Calculated properties

crystal & space group & method & result \\
\hline
Ru2O5 & C2/c & r2SCAN & volume 10.6 Å³ per atom \\
ScRbCs2Br6 & Fm-3m & r2SCAN & formation energy -2.03 eV per atom \\